formula & space group & case & theory & remark & result \\
\hline
C4 Hf2 Nb3 Ti3 & P3m1 & neutral hafnium-on-niobium antisite defect ($\mathrm{Hf_{Nb}}$) (site 1 of 3), vs. pure elements, 48 atoms/cell & GGA-PBEsol & - & formation energy -0.3 eV \\
As3 In4 N1 & Amm2 & sulfur-for-arsenic substitution ($\mathrm{S_{As}}$) (site 1 of 2), substituted fraction x = 1/12 & GGA-PBEsol & - & density of states within about 0.4 eV of the Fermi level 0.145 states/eV per atom \\
Sb1 Sc1 Te3(010) & Pnma & slab thickness = 4.2 Å & WC & - & electron affinity 4.3 eV \\
Ge3 Hf1 N8 Si2 & R3m & neutral silicon vacancy ($\mathrm{V_{Si}}$) (6-fold site), periodic cell with 28 atoms & r²SCAN & - & calculated widest gap near the Fermi level 1.380 eV; calculated gap between filled and empty levels 0.000 eV \\
CsRb2Ag3AsP & R3m & - & TM & - & volume 29 Å³/atom \\
TiVO3 & R32 & - & r²SCAN & - & largest spin moment on one atom 1.839 μB \\
C2 N3 Nb2 Ti3 & I4/mmm & - & PET-OMAD-S (machine-learned potential) & - & volume 10 Å³/atom \\
Au1 Cu5 Zn2 & Pbam & nickel-for-gold substitution ($\mathrm{Ni_{Au}}$), substituted fraction x = 1/4 & GGA-PBEsol & - & substitution energy 0.1 eV \\
Pb2 S2 Se1 Sn1 & Pm & bromine-for-sulfur substitution ($\mathrm{Br_{S}}$) (site 4 of 4), substituted fraction x = 1/8 & GGA-PBEsol & - & substitution energy 0.1 eV \\
Cu1 Ni1 Pd4 Sn2 & Pmmm & neutral palladium-on-tin antisite defect ($\mathrm{Pd_{Sn}}$), vs. pure elements, 32 atoms/cell & GGA-PBEsol & - & formation energy 1.2 eV \\
Mn4 Ni6 Pd1 Pt1 & C2/m & - & optPBE-vdW & - & density of states within about 0.4 eV of the Fermi level 0.998 states/eV per atom; spin polarisation near the Fermi level 24.64 %; largest spin moment on one atom 3.423 μB \\
H1 Lu1 O1 & R$\bar{3}$m & - & r²SCAN & - & mean electron effective mass 0.72 m_e \\
Ta4C2SeS3 & Pm & - & OFR2 & - & density of states within about 0.4 eV of the Fermi level 0.252 states/eV per atom \\
Co1 Rh1(100) & I4$_{1}$/amd & slab thickness = 7.2 Å & r²SCAN & - & density of states within about 0.2 eV of the Fermi level 0.858 states/eV per atom; spin polarisation near the Fermi level -46.61 %; largest spin moment on one atom 2.218 μB \\
Ni4 P2 Sr1 & P4$_{2}$/mnm & - & HSE06 & - & calculated band gap 0.0 eV \\
O4 V2 Zn1 & P3m1 & neutral interstitial oxygen ($\mathrm{O_{i}}$), vs. pure elements, 42 atoms/cell & WC & doubtful: it includes the strain energy of another functional's geometry & formation energy -0.9 eV \\
CrB-type LaGa(100) & - & slab thickness = 8.9 Å & HSE06 & doubtful: it includes the strain energy of another functional's geometry & surface energy 1.0 J/m2 \\
Ni1 O6 Pt1 Sr2 & R$\bar{3}$ & neutral platinum-on-nickel antisite defect ($\mathrm{Pt_{Ni}}$), vs. pure elements, 40 atoms/cell & optPBE-vdW & doubtful: it includes the strain energy of another functional's geometry & formation energy 1.1 eV \\
Ag1 Hf1 S4 Y1 & Imma & - & LDA (VWN) & - & calculated widest gap near the Fermi level 0.589 eV; calculated gap between filled and empty levels 0.589 eV \\
As2 Cd1 Cs2 Sr1 & P$\bar{4}$m2 & - & HSE06 & - & volume 36 Å³/atom \\
Mo3 Ta5 & P4/mmm & - & EAM (force field) & - & elastic constant C44 94.23 GPa; Poisson's ratio (Hill average) 0.329; longitudinal speed of sound in a polycrystal 4.675 km/s; transverse speed of sound in a polycrystal 2.361 km/s; elastic Debye temperature 306.3 K \\
Pd2Sn & P-62m & neutral Pd vacancy (12-fold site), 27-atom cell, Sn-rich & MACE-MPA-0 (machine-learned potential) & - & formation energy 0.1 eV \\
C2 Hf2 N1 Zr1(11$\bar{2}$0) & P3m1 & slab thickness = 9.8 Å & LDA & - & density of states within about 0.2 eV of the Fermi level 0.323 states/eV per atom \\
Cs3 I5 Mn1 & I4/mcm & neutral cesium vacancy ($\mathrm{V_{Cs}}$) (11-fold site), vs. pure elements, 36 atoms/cell & r²SCAN+rVV10 & doubtful: it includes the strain energy of another functional's geometry & formation energy 4.7 eV \\